DFT results

| Formula | Symmetry | Case | Functional | Volume [Å³ per atom] |
|---|---|---|---|---|
| Ta1.75Nb0.25O5 | C2/c | random alloy | r²SCAN | 12 |